Computed values

compound; symmetry; functional; remark; theoretical energy band gap [eV]
Mg1 O16 W4 Zn3; C2, No. 5; TASK; -; 3.82
Hf1 S1 Se5 Ti2; P3m1, No. 156; HSE06; doubtful; 0.37